Computed values

Within r²SCAN, Cl6Eu5O4Si (C2/c, no. 15) is found to have a modulus of rigidity of 21.2 GPa, an E of 54.7 GPa, a Poisson's ratio (μ) of 0.29, a volumetric mass density of 5.27 g/cm^3, a hydrostatic bulk modulus of 42.4 GPa and an A^U of 0.50.

Within r²SCAN, Cl18Cs2PbTa6 (R-3, no. 148) is found to have a modulus of rigidity of 12.1 GPa, an E of 30.7 GPa, a Poisson's ratio (μ) of 0.26, a volumetric mass density of 5.23 g/cm^3, a hydrostatic bulk modulus of 21.5 GPa and an A^U of 0.90.

Within r²SCAN, As2Mo2O12Sr (P21/c, no. 14) is found to have a modulus of rigidity of 33.3 GPa, an E of 84.3 GPa, a Poisson's ratio (μ) of 0.27, a volumetric mass density of 4.33 g/cm^3, a hydrostatic bulk modulus of 55.1 GPa and an A^U of 1.1.

Within r²SCAN, Ag2Au2Mg2ScZr (P-4m2, no. 115) is found to have a modulus of rigidity of 34.2 GPa, an E of 92.4 GPa, a Poisson's ratio (μ) of 0.35, a volumetric mass density of 8.84 g/cm^3, a hydrostatic bulk modulus of 102 GPa and an A^U of 1.3.

Within r²SCAN, HfN2Sc2 (R-3m, no. 166) is found to have a modulus of rigidity of 69.2 GPa, an E of 179 GPa, a Poisson's ratio (μ) of 0.29, a volumetric mass density of 6.95 g/cm^3, a hydrostatic bulk modulus of 142 GPa and an A^U of 3.9.

Ge3In6Ni5Y7 (P-6, no. 174) was studied in r²SCAN, where its modulus of rigidity equals 47.8 GPa, its E equals 121 GPa, its Poisson's ratio (μ) equals 0.27, its volumetric mass density equals 6.98 g/cm^3, its hydrostatic bulk modulus equals 87.8 GPa and its A^U equals 0.46.

Br3Ir (C2/m, no. 12) was studied in r2SCAN+rVV10, where its modulus of rigidity equals 14.4 GPa, its E equals 36.6 GPa, its Poisson's ratio (μ) equals 0.28, its volumetric mass density equals 6.85 g/cm^3, its hydrostatic bulk modulus equals 23.2 GPa and its A^U equals 2.4. In experiments on it, the density is 6.82 g/cm³ (monoclinic, 298 K).

Within r²SCAN, LaPt4Sn2Y (P-6m2, no. 187) is found to have a modulus of rigidity of 45.2 GPa, an E of 121 GPa, a Poisson's ratio (μ) of 0.34, a volumetric mass density of 12.2 g/cm^3, a hydrostatic bulk modulus of 121 GPa and an A^U of 0.12.

Within r²SCAN, Ge2MgSc2 (P4/mbm, no. 127) is found to have a modulus of rigidity of 67.6 GPa, an E of 161 GPa, a Poisson's ratio (μ) of 0.19, a volumetric mass density of 4.47 g/cm^3, a hydrostatic bulk modulus of 86.5 GPa and an A^U of 0.21.

Within r²SCAN, MoCoIr2 (Amm2) is found to have a modulus of rigidity of 161 GPa, an E of 412 GPa, a Poisson's ratio (μ) of 0.28, a volumetric mass density of 16.4 g/cm^3, a hydrostatic bulk modulus of 307 GPa and an A^U of 0.10.

Within r²SCAN, CLa6N2O3 (C2/m, no. 12) is found to have a modulus of rigidity of 66.0 GPa, an E of 168 GPa, a Poisson's ratio (μ) of 0.28, a volumetric mass density of 6.99 g/cm^3, a hydrostatic bulk modulus of 125 GPa and an A^U of 0.07.

Within r²SCAN, Fe2La2Mg (Cmmm, no. 65) is found to have a modulus of rigidity of 22.9 GPa, an E of 58.0 GPa, a Poisson's ratio (μ) of 0.26, a volumetric mass density of 5.44 g/cm^3, a hydrostatic bulk modulus of 40.4 GPa and an A^U of 0.60.

Within r²SCAN, Sr2Cu(BO3)2 (C2/m) is found to have a modulus of rigidity of 32.3 GPa, an E of 85.3 GPa, a Poisson's ratio (μ) of 0.32, a volumetric mass density of 4.52 g/cm^3, a hydrostatic bulk modulus of 60.5 GPa and an A^U of 5.0.

Mo2NbW3 (Imma, no. 74) was studied in r²SCAN, where its modulus of rigidity equals 129 GPa, its E equals 336 GPa, its Poisson's ratio (μ) equals 0.30, its volumetric mass density equals 14.4 g/cm^3, its hydrostatic bulk modulus equals 279 GPa and its A^U equals 0.15.

Within r²SCAN, AsGe5La8 (I-4, no. 82) is found to have a modulus of rigidity of 28.4 GPa, an E of 72.5 GPa, a Poisson's ratio (μ) of 0.28, a volumetric mass density of 6.26 g/cm^3, a hydrostatic bulk modulus of 54.0 GPa and an A^U of 0.09.

Within r2SCAN+U, O8P2TiV (P1, no. 1) is found to have a modulus of rigidity of 63.2 GPa, an E of 165 GPa, a Poisson's ratio (μ) of 0.31, a volumetric mass density of 3.26 g/cm^3, a hydrostatic bulk modulus of 140 GPa and an A^U of 0.10.

Within r2SCAN+rVV10, Bi2OSr4 (I4mm, no. 107) is found to have a modulus of rigidity of 26.7 GPa, an E of 65.4 GPa, a Poisson's ratio (μ) of 0.22, a volumetric mass density of 5.96 g/cm^3, a hydrostatic bulk modulus of 38.1 GPa and an A^U of 0.44.

AgC4Mg3O12 (C2, no. 5) was studied in r²SCAN, where its modulus of rigidity equals 53.1 GPa, its E equals 136 GPa, its Poisson's ratio (μ) equals 0.28, its volumetric mass density equals 3.46 g/cm^3, its hydrostatic bulk modulus equals 98.4 GPa and its A^U equals 1.1.

Within r²SCAN, In4RhYb (Pmma, no. 51) is found to have a modulus of rigidity of 37.7 GPa, an E of 96.6 GPa, a Poisson's ratio (μ) of 0.28, a volumetric mass density of 8.99 g/cm^3, a hydrostatic bulk modulus of 73.1 GPa and an A^U of 0.30.

Ca3Zn3Si (C2/m) was studied in r²SCAN, where its modulus of rigidity equals 26.3 GPa, its E equals 66.3 GPa, its Poisson's ratio (μ) equals 0.26, its volumetric mass density equals 3.52 g/cm^3, its hydrostatic bulk modulus equals 45.7 GPa and its A^U equals 0.23.

Y3Ni7P4 (C2/m) was studied in r²SCAN, where its modulus of rigidity equals 83.7 GPa, its E equals 212 GPa, its Poisson's ratio (μ) equals 0.26, its volumetric mass density equals 6.81 g/cm^3, its hydrostatic bulk modulus equals 149 GPa and its A^U equals 0.18.

AgIr2F11 (I4/mcm) was studied in r²SCAN, where its modulus of rigidity equals 10.6 GPa, its E equals 28.7 GPa, its Poisson's ratio (μ) equals 0.35, its volumetric mass density equals 5.53 g/cm^3, its hydrostatic bulk modulus equals 31.8 GPa and its A^U equals 3.5.

Within r2SCAN+rVV10, Se4Y3 (C2/m, no. 12) is found to have a modulus of rigidity of 35.0 GPa, an E of 85.8 GPa, a Poisson's ratio (μ) of 0.23, a volumetric mass density of 5.14 g/cm^3, a hydrostatic bulk modulus of 51.3 GPa and an A^U of 0.78.

Within r2SCAN+U, Cr3GaMn2O8 (R-3m, no. 166) is found to have a modulus of rigidity of 70.1 GPa, an E of 187 GPa, a Poisson's ratio (μ) of 0.33, a volumetric mass density of 5.10 g/cm^3, a hydrostatic bulk modulus of 187 GPa and an A^U of 0.56.